{"compound": "HfZrTi2As2", "space_group": "I4mm, No. 107", "system": "pressurized to 5 GPa", "method": "r2SCAN meta-GGA", "relative volume variation [%]": -3.131}
{"compound": "InGa2PSb2", "space_group": "P3m1, No. 156", "system": "pressurized to 6 GPa", "method": "r2SCAN meta-GGA", "relative volume variation [%]": -8.675}
{"compound": "HgZn4Te5", "space_group": "I-4m2, No. 119", "system": "pressurized to 6 GPa", "method": "HSE06 hybrid DFT", "relative volume variation [%]": -9.780}
{"compound": "MgZnO2", "space_group": "P-3m1", "system": "at 20 GPa", "method": "r2SCAN meta-GGA", "relative volume variation [%]": -8.673}
{"compound": "TiCoSi", "space_group": "P4/nmm", "system": "at 5 GPa", "method": "r2SCAN meta-GGA", "relative volume variation [%]": -2.559}
{"compound": "Be2CdZn2S5", "space_group": "R3m", "system": "at 16 GPa", "method": "r2SCAN meta-GGA", "relative volume variation [%]": -14.16}
{"compound": "Ca2LaTaO6", "space_group": "R-3", "system": "at 10 GPa", "method": "r2SCAN meta-GGA", "relative volume variation [%]": -6.438}
{"compound": "Nb2CuCS2", "space_group": "P3m1", "system": "at 7.5 GPa", "method": "r2SCAN meta-GGA", "relative volume variation [%]": -4.090}
{"compound": "Ti2Pt2NiCuAl2", "space_group": "P-4m2", "system": "at 5 GPa", "method": "DFT (PBEsol)", "relative volume variation [%]": -2.507}
{"compound": "LuScTi4Co6", "space_group": "I4/mmm, No. 139", "system": "pressurized to 7.5 GPa", "method": "r2SCAN meta-GGA", "relative volume variation [%]": -4.825}
{"compound": "GaAlAsSb", "space_group": "P3m1, No. 156", "system": "pressurized to 6 GPa", "method": "r2SCAN meta-GGA", "relative volume variation [%]": -7.625}
{"compound": "Ti2Sn", "space_group": "P63/mmc, No. 194", "system": "pressurized to 4 GPa", "method": "r2SCAN meta-GGA", "relative volume variation [%]": -3.010}